When 1,2,4-triazole adsorbed on bare Mo(110) (1.12 nm² cell) is calculated with rev-vdW-DF2//r2SCAN+rVV10 (remark: this method missed its lab check on desorption), the non-dissociative adsorption energy (negative if bound) is -2.12 eV.
We ran B2GP-PLYP-D3(BJ)//ωB97X-D3(BJ) on the gas-phase dissociative ionization e⁻ + TaCl4(dmae) → TaCl3(dmae)⁺ + Cl + 2 e⁻ (dmae: 2-dimethylaminoethoxo) (remark: not checked against measurements) and found that its thermodynamic threshold (T = 0 K) is 9.95 eV.
When the point defect H_As in zinc blende AsB is calculated with hybrid DFT (HSE06), the upper limit of the stable charge-state range is 1 e and the lowest stable defect charge state is -1 e.
When a C atom (bonded to 3 H and N; one of 4 alike) of intact adsorbed SiMe2(NMe2)2 on adsorbate-free Cu (111) facet (coverage 1.14 per nm²) is calculated with RPBE ΔSCF on r2SCAN+rVV10 geometries (remark: its lab check passed, but had no case like this; the hole is probably overscreened in this small cell), the BE(C 1s) relative to the Fermi edge with single-line experimental calibration is 285.87 eV.
When 1,2,4-triazole adsorbed on 4H-SiC(0001), with one OH on each top Si atom (coverage 1.02 per nm², intact) is calculated with HSE06-D3//r2SCAN+rVV10 (remark: not checked against measurements; an idealized termination), the adsorption energy, negative when adsorption is favourable is -0.59 eV.
We ran HSE06 ΔSCF on r2SCAN+rVV10 geometries on a W atom (bonded to 6 F, and to O of the surface) of intact adsorbed WF6 on amorphous Al2O3 with a surface fluorine density of 7.2 nm⁻² (coverage 0.90 per nm²) (remark: its lab check passed, but had no case like this; one small patch, and a learned potential made the glass; the surface is metastable, as it has a lower form; its calibration, in a metal, may not carry over; a bond of the surface opens; less sure, as electrons probably drifted into a level that the hole pulls down; functionals disagree widely; less sure for a transition metal in a compound) and found that its W 4f7/2 core-level binding energy (CLBE, from the surface's pre-adsorption vacuum level, aligned to one measured peak) is 45.43 eV.
We ran transition-state theory on RPBE//r2SCAN+rVV10 on the reaction O-H* + SiMe3Cl → O-SiMe3* + HCl (first ligand exchange) on amorphous SiO2 with 4.1 OH per nm² (1.45 nm² cell) (remark: r2SCAN+rVV10 missed its lab check on barriers; one patch of a glass that a learned potential made; the reference surface relaxed to a lower form) and found that its log10 of the number of barrier crossings per second per free site from the gas at 1 Torr, 100 °C is -20.6, its log10 of the number of barrier crossings per second per free site from the gas at 1 Torr, 200 °C is -16.2, its log10 of the number of barrier crossings per second per free site from the gas at 1 Torr, 300 °C is -13.4 and its log10 of the number of barrier crossings per second per free site from the gas at 1 Torr, 400 °C is -11.3.
We ran LAK on r2SCAN geometries on an O atom (bonded to 1 In and 3 Zn; 3.69 Å from the defect) at interstitial H (charge -1; as H on metal; nearest metals Zn at 1.7 Å, In at 1.8 Å, Zn at 2.5 Å, In at 2.8 Å and Zn at 3.3 Å) in amorphous InZnO_x (In/Zn = 1/1) (remark: such values missed their lab check; a learned potential made the glass; usually not the lowest form at this charge) and found that its ¹⁷O quadrupolar coupling constant C_Q is 1.92 MHz.
We ran RPBE ΔSCF on r2SCAN+rVV10 geometries on a C atom (in C13H17HfO; bonded to 3 C and Hf; one of 2 alike) of reacted Hf(MeCp)2Me(OMe) (split into C13H17HfO (on Ru) and CH3 (on Ru)) on adsorbate-free Ru (0001) facet (coverage 0.63 per nm²) (remark: not checked against measurements; other products may be lower) and found that its core-level C 1s binding-energy shift (relative to C bonded to 3 C and Hf in gaseous Hf(MeCp)2Me(OMe), after adding the adsorbate-free surface's work function) is -0.37 eV.
When an O atom (neighbours Ga at 1.96 Å (which has 5 O), Zn at 1.97 Å (4 O), Zn at 1.98 Å (5 O), Zn at 2.06 Å (4 O); 3.55 Å from the defect) at an O vacancy (charge 0; the missing O was bonded to 1 In, 1 Ga and 2 Zn; nearest metals Ga at 1.4 Å, Zn at 1.4 Å, In at 2.5 Å, Zn at 2.7 Å and Zn at 3.4 Å) in amorphous In-Ga-Zn oxide (In:Ga:Zn = 1:3:2) is calculated with DFT (r2SCAN) (remark: not checked against measurements; a learned potential made the glass; with the core hole its sign may differ), the O 1s binding energy shift without final-state effects, relative to the O average in the defect-free film is -0.37 eV and the change in the atom's initial-state O 1s binding energy on introducing the defect is 0.37 eV.
When the adsorbed product of the step MoO2Cl2 → MoO2Cl* + Cl* on bare anatase TiO2(101) (coverage 0.86 per nm²) is calculated with r2SCAN on r2SCAN+rVV10 geometries (remark: the product may have lower forms), the ΔE_vac relative to the adsorbate-free surface is 0.49 eV.
We ran DFT (r2SCAN) on a Zn atom (bonded to 4 O at 1.96 to 2.10 Å) in InGaZnO4 (amorphous, quench rate = 270 K/ps) (defect-free, quenched sample 8) (remark: such values missed their lab check; a learned potential made the glass) and found that its ⁶⁷Zn NQCC (C_Q) is -22.0 MHz and its η_Q is 0.32.
When the reaction Si-C + H2 → Si-H + H-C of one molecule with one Si-C bond in a-SiOCN containing 11 at.% H (Si40O40N18C10H14 cell) (at one 1.84 Å bond picked as typical, with the attacked Si bonded to 1 O, 2 N and 1 C, and the leaving C to 2 H and 2 Si at angles of 106°, 113° and 114° to the bond, at the transition state) is calculated with r2SCAN+rVV10 (remark: the glass is a bond-switching model; other bonds change too), the imaginary vibrational frequency with the remaining glass atoms frozen is 696 cm⁻¹, the Si–C distance for the scissile bond (attacked to departing atom) is 2.19 angstrom, the distance between the attacked Si and the attacking H of the molecule is 1.61 angstrom, the attacking hydrogen–transferred hydrogen separation is 1.27 angstrom and the C···H distance (leaving atom to transferred atom) is 1.19 angstrom.
We ran r2SCAN+rVV10 on an isolated Co atom on suspended single-layer h-BN containing a V_B, strained 6% biaxially in tension (remark: this method missed its lab check) and found that its E_b at the lowest-energy site, relative to the free atom (positive = bound) is 8.97 eV, its energy at the most stable site relative to bulk Co is -4.08 eV and its ΔE at the most stable site, relative to an adatom on the defect-free sheet is -7.97 eV.
We ran ωB97X-D3(BJ) on gaseous Re(OH) (name: hydroxorhenium) and found that its Re Hirshfeld charge is 0.14 e, its Hirshfeld charge on the OH ligand is -0.14 e, its Hirshfeld spin population on the Re atom is 3.83 and its Hirshfeld spin population on the hydroxo ligand is 0.17.
When the gas-phase reaction Si(nPr)(OMe)3 → SiH(OMe)3 + propene is calculated with ωB97M(2)//PBE0-D3(BJ) (remark: not checked against measurements), the one-step enthalpic barrier at 298 K is 326.2 kJ mol⁻¹.
When a single Cu adatom on freestanding 1H-MoS2 monolayer with a vertical O_S + O_S substitutional pair (where it lands) is calculated with r2SCAN+rVV10 (remark: this method missed its lab check), the distance from the sheet's mid-plane is 2.61 angstrom.
We ran r2SCAN with semicore states on a Ga atom (bonded to 5 O at 1.87 to 2.25 Å) in amorphous GaZnO_x (Ga/Zn = 2/1) (defect-free, quenched sample 2) (remark: such values missed their lab check; a learned potential made the glass) and found that its ⁷¹Ga C_Q is 11.4 MHz.
We ran LC-ωPBE-D3(BJ)/SMD//B3LYP-D4 on the aqueous cleavage of the Si-O bond of SiF3-OGe(OH)3 (a cluster model of SiGe's oxide) by HF with H3O⁺ (3 further explicit waters, etchant at 1 mol/L, its parts already together, associative path) (remark: this method missed its lab check) and found that its ΔG(separated reactants → reactant complex) at 25 °C is 21.4 kJ mol⁻¹, its first transition-state free energy with respect to infinitely separated reactants (silicon–fluorine bond formation and hydrogen transfer, 25 °C) is 42.4 kJ mol⁻¹, its Gibbs free energy at 25 °C of adduct intermediate Int1 referenced to the infinitely separated reactants is 16.7 kJ mol⁻¹, its ΔG(separated reactants → transition state 2) for forming the Si–O bond at 25 °C is 37.9 kJ mol⁻¹, its free energy of intermediate 2 (an adduct) with respect to the isolated reactants at 25 °C is 33.9 kJ mol⁻¹ and its Gibbs energy ΔG at 25 °C of the third intermediate (an adduct) referenced to infinitely separated reactants is 20.3 kJ mol⁻¹.
We ran a collision-limit estimate on r2SCAN-D4//PBE0-D3(BJ) on the gas-phase reaction [GaCl]2 → 2 GaCl (remark: not checked against measurements) and found that its maximum possible log10 k∞ at 200 °C, k∞ in s⁻¹ is 9.2, its maximum possible log10 k∞ at 300 °C, k∞ in s⁻¹ is 10.4 and its maximum possible log10 k∞ at 400 °C, k∞ in s⁻¹ is 11.2.
When gaseous GeH2(OMe2)⁻ (doublet, in loosely held pieces, anion of: (dimethyl ether)dihydridogermanium) is calculated with ωB97X-D3(BJ), the Ge Hirshfeld charge is -0.56 e and the Hirshfeld spin population on the Ge atom is 0.90.
We ran HSE06 on r2SCAN geometries on a Ga atom (bonded to 4 O; 3.29 Å from the defect) at an O vacancy (charge +2; the missing O was bonded to 2 In and 2 Zn; nearest metals Zn at 1.8 Å, Zn at 2.1 Å, In at 2.3 Å, In at 2.7 Å and Ga at 3.3 Å) in a-In–Ga–Zn–O with cation ratio In:Ga:Zn = 2:1:1 (remark: such values missed their lab check; a learned potential made the glass; includes a lasting rearrangement of the glass) and found that its ⁷¹Ga C_Q is -15.4 MHz.
We ran r2SCAN ΔSCF on r2SCAN+rVV10 geometries on a C atom (bonded to H and 2 C; one of 5 alike) of intact adsorbed aniline on hydroxylated monoclinic ZrO2(-111) surface (4.5 bridging OH/nm²) (coverage 0.75 per nm²) (remark: not checked against measurements; a bond of the surface opens) and found that its core-level C 1s binding-energy shift (relative to C bonded to H and 2 C in gaseous aniline, 1.39 and 1.40 Å from its heavy neighbours) is -0.56 eV, its initial-state part of the C 1s shift (relative to C bonded to H and 2 C in gaseous aniline, 1.39 and 1.40 Å from its heavy neighbours) is 0.59 eV and its final-state (screening) part of the C 1s shift (relative to C bonded to H and 2 C in gaseous aniline, 1.39 and 1.40 Å from its heavy neighbours) is -1.15 eV.
When gaseous InCl3(NMe3) (name: trichloro(trimethylamine)indium) is calculated with ωB97X-D3(BJ), the zero-point energy correction is 3.482 eV.
When the aqueous cleavage of the Si-N bond of Si(NHSiH3)(OH)2-NHSiH3 (a cluster model of silicon nitride) by HF with H3O⁺ (3 further explicit waters, etchant at 1 mol/L, its parts already together, an alternative to the lowest path found, associative path) is calculated with r2SCAN-D4/SMD//B3LYP-D4 (remark: this method missed its lab check; rough, as a constrained structure stands in for a saddle; ωB97M-V's Si-N barriers are far below those from measured etch rates), the Gibbs free energy of activation ΔG‡ at 25 °C for the greatest climb from the reactants or any previously reached minimum is 32.5 kJ mol⁻¹.
We ran RPBE on NH2 on an otherwise clean Ir(111) surface (coverage 0.98 per nm², intact) (remark: the same calculation in r2SCAN+rVV10 missed its lab check) and found that its adsorption energy, negative when adsorption is favourable is -2.36 eV.
When the 5-cation-layer unsupported (010) slab of polar Pmn2_1 HfO2 (indexed on a 3.4 × 5.1 × 3.8 Å cell, bare) is calculated with one-shot HSE06 on r2SCAN+rVV10 orbitals and geometries (remark: not checked against measurements; the k-mesh can miss a band edge), the depth of the valence band maximum below the higher of the two surface vacuum levels is 8.46 eV, the E_vac − E_VBM at the surface with the lower E_vac is 7.81 eV, the electron affinity referenced to the higher of the slab's two vacuum levels is 3.31 eV, the electron affinity of the surface with the lower vacuum level is 2.65 eV and the calculated band gap (counting any surface states) is 5.16 eV.
We ran r2SCAN+rVV10 on Y,Ti-codoped polar orthorhombic (Pca2_1) ZrO2 with Y on 12.5% and Ti on 6.25% of the cation sites and compensating vacancies on 3.12% of the O sites (stress-free, one quasi-random Zr26Y4Ti2O62 cell, single domain, axis 1 the long one and 3 along the polarization as counted from fluorite) (remark: not checked against measurements; the polar phase is strongly distorted) and found that its elastic modulus C44 is 70 GPa, its elastic modulus C55 is 63 GPa and its elastic modulus C66 is 81 GPa.
When monoclinic Hf0.5Zr0.5O2, space group P21/c, doped with strontium (3.12% of cation sites) and containing 1.56% compensating oxygen vacancies (clamped to the polar phase's (111) plane at -1% biaxial strain, in its own lowest orientation, one quasi-random Zr16Hf15SrO63 cell) is calculated with r2SCAN+rVV10 (remark: the monoclinic phase is strongly distorted), the Q_Bader(Sr), mean is 1.60 e, the Q_Bader(Hf), mean is 2.72 e, the Q_Bader(Zr), mean is 2.69 e and the Q_Bader(O), mean is -1.36 e.
When a shorted capacitor of polar (Pca21) Hf0.5Zr0.5O2 (001) between Ti-ended TiN(111) electrodes (8 cation planes thick, ordered alloy, rock-salt TiN strained to fit the film, abrupt single-domain model, polarization counted from cubic fluorite, with 1/6 O removed for each outermost cation at its top interface, polarized toward the top interface) is calculated with PBEsol on r2SCAN+rVV10 geometries (remark: not checked against measurements; the reference film became distorted at an interface; includes any change in the interface's reconstruction), the uncorrected ΔE_red (stoichiometric → reduced interface, vs. O2 at 0 K) is 6.17 eV per O removed.
We ran a mean-field microkinetic model on RPBE//rev-vdW-DF2 (worse than guessing on published processes) on thermal-mode ALD of MoSi2, step 1 MoF6, step 2 SiH3Cl, on the Si-terminated tetragonal MoSi2(112) growth surface (doses: 10 Pa for 2 s then 100 Pa for 10 s, with 5 s purges) (remark: this model missed its lab check; some by-products' volatility is assumed; saturation is unsure, as dense layers rebuild the surface; no growth of MoSi2; that may be false, as this functional puts deposition too far uphill; not yet steady) and found that its net Mo gain per ALD cycle at a substrate temperature of 100 °C is 0.00 atoms/nm², its net Si gain per ALD cycle at a substrate temperature of 100 °C is -0.024 atoms/nm², its net Mo gain per ALD cycle at a substrate temperature of 200 °C is -0.0064 atoms/nm², its net Si gain per ALD cycle at a substrate temperature of 200 °C is -0.014 atoms/nm², its net Mo gain per ALD cycle at a substrate temperature of 400 °C is 0.00 atoms/nm² and its net Si gain per ALD cycle at a substrate temperature of 400 °C is -0.061 atoms/nm².
When the reaction N-H* + HfI4 → N-HfI3* + HI at a full inhibitor layer of acetic acid (bound by AcOH + NH2* → C2H3O2* + NH3; 4.3 per nm²) on amorphous Si3N4, surface groups: 4.3 NH2/nm² + 4.3 NH/nm² (1.16 nm² cell, gas at 10 Pa) is calculated with transition-state theory on r2SCAN+rVV10 (remark: not checked against measurements; its edge-sharing tetrahedra may be unusually reactive; one patch of a glass that a learned potential made; the slab has a lower form; with estimated vibrations), the Arrhenius activation energy for reaction from the adsorbed state (250 °C) is 1.76 eV, the log10 of the frequency factor for reaction of the adsorbed molecule in s⁻¹ at 250 °C is 13.1, the log10[k(250 °C)/s⁻¹] for the adsorbed precursor state reacting is -3.8, the log10 of the rate constant of the reverse reaction in s⁻¹ at 250 °C is 9.2 and the base-10 logarithm of the reactive sticking coefficient, 250 °C is -9.2.